Calculated properties

Pd substituting for one Ir atom at a depth of 0.3 Å in Al/Ir-terminated IrAl(110) / rev-vdW-DF2 / height of Pd above the clean surface's top atoms: -0.19 Å / displacement of Pd from the lattice site: 0.06 Å / distance from Pd to the nearest Al: 2.55 Å / distance from Pd to the nearest Ir: 2.97 Å / Bader charge of Pd: -1.27 e / largest displacement of a host atom: 0.05 Å
single Pd_Ir defect on a site 2.2 Å under the stepped (211) surface of Ir / rev-vdW-DF2 / height of Pd above the clean surface's top atoms: -2.29 Å / displacement of Pd from the lattice site: 0.05 Å / distance from Pd to the nearest Ir: 2.68 Å / Bader charge of Pd: 0.05 e / largest displacement of a host atom: 0.03 Å